Calculated properties

- TiCrC<sub>2</sub> (R-3m): r²SCAN+rVV10 surface energy of the lowest termination of the easiest face 1.76 J/m², work function of the lowest termination of the easiest face 4.40 eV
- La<sub>3</sub>Au<sub>3</sub>Sb<sub>4</sub> (I-43d): r2SCAN meta-GGA net magnetic moment 0.00 μB per atom
- Ba<sub>4</sub>Sb<sub>4</sub>Se<sub>11</sub> (Pnnm): r²SCAN+rVV10 volume 30.3 Å³ per atom
- Sr2Pd2Sb (C2/c): r2SCAN meta-GGA volume 25.1 Å³ per atom